| formula | system | method | remark | Y 3d5/2 BE shift from the substrate signal [eV] | initial-state contribution to the substrate-referenced yttrium 3d5/2 binding-energy shift [eV] | final-state term of ΔE$_B$(Y 3d5/2) relative to the substrate peak [eV] |
|---|---|---|---|---|---|---|
| bixbyite Y$_2$O$_3$ exposing an adsorbate-free (111) plane | surface Y atom (bonded to 5 O, and to 2 F of the adsorbate; 0.8 Å below the adsorbate-free surface's top heavy atom) beside reacted MoF6 (split into F5Mo (on O and Y) and F (on Y)), surface coverage 0.52 nm⁻² | r2SCAN ΔSCF on r2SCAN+rVV10 geometries | its lab check passed, but had no case like this; other products may be lower; less sure for a transition metal in a compound | 0.43 | 0.31 | 0.12 |